- octafluorocyclobutane adsorbed on hydroxylated wurtzite ZnO(0001), with 5.6 bridging OH per nm², coverage 0.92 per nm², intact: r²SCAN+rVV10 (remark: the slab has an unscreened polarization field) minimum non-bonding separation of adsorbate F from surface Zn 2.81 Å